Computed values

Q: What does isotropic Eliashberg theory in r2SCAN give for B4MgNb in P6/mmm, #191 (spin-orbit: if heavy)?
A: The r2SCAN superconducting transition temperature from isotropic Eliashberg theory including any spin-orbit correction is 5.8 K.

Q: What does Eliashberg theory (on r2SCAN's linear response, with PBEsol's spin-orbit correction) give for CoIrSi4 in I41/amd (spin-orbit: if heavy)?
A: The r2SCAN superconducting transition temperature from isotropic Eliashberg theory including any spin-orbit correction is 3.7 K, the anisotropic Eliashberg Tc (r2SCAN, with any spin-orbit correction) is 4.0 K, the r2SCAN electron-phonon coupling constant λ including any spin-orbit correction is 0.66, the ω_log (r2SCAN, with any SOC correction) is 16.7 meV, the electronic heat capacity coefficient calculated with r2SCAN, after any correction for spin-orbit interaction is 7.61 mJ/(mol K²) and the London magnetic penetration depth of the defect-free crystal (r2SCAN plus any SOC correction) is 55 nm.

Task: estimate the isotropic Eliashberg theory in r2SCAN result for NSY3 in C2/m, #12 (spin-orbit: if heavy).
Answer: r2SCAN superconducting transition temperature from isotropic Eliashberg theory including any spin-orbit correction 0.0 K

Task: estimate the isotropic Eliashberg theory in r2SCAN result for La2Y in P63/mmc (spin-orbit: if heavy) (remark: relaxed again to a volume 9% larger than its try's).
Answer: r2SCAN superconducting transition temperature from isotropic Eliashberg theory including any spin-orbit correction 13.5 K

Task: estimate the isotropic Eliashberg theory in r2SCAN result for rock-salt NbC in Fm-3m (spin-orbit: if heavy).
Answer: r2SCAN superconducting transition temperature from isotropic Eliashberg theory including any spin-orbit correction 16.3 K

Task: estimate the isotropic Eliashberg theory in r2SCAN result for MoScTc3Zr in R3m, #160 (spin-orbit: if heavy).
Answer: r2SCAN superconducting transition temperature from isotropic Eliashberg theory including any spin-orbit correction 8.3 K

Q: What does isotropic Eliashberg theory in r2SCAN give for GaAl4B6 in R-3m (spin-orbit: if heavy)?
A: The r2SCAN superconducting transition temperature from isotropic Eliashberg theory including any spin-orbit correction is 7.4 K.

Task: estimate the isotropic Eliashberg theory in r2SCAN result for Sc3Zr4Tc16Zn in P3m1.
Answer: r2SCAN superconducting transition temperature from isotropic Eliashberg theory including any spin-orbit correction 12.1 K

Task: estimate the isotropic Eliashberg theory in r2SCAN result for OTiV3 in P4/mmm, #123 (spin-orbit: if heavy).
Answer: r2SCAN superconducting transition temperature from isotropic Eliashberg theory including any spin-orbit correction 1.6 K

Task: estimate the isotropic Eliashberg theory in r2SCAN result for C4N5Nb5Sc4 in P-3m1, #164 (spin-orbit: if heavy).
Answer: r2SCAN superconducting transition temperature from isotropic Eliashberg theory including any spin-orbit correction 13.4 K